Calculated properties

ordered Sn0.4Si0.6 (space group Cm, no. 8)
functional: PET-OMat-S (machine-learned potential)
energy of formation: 0.14 eV per atom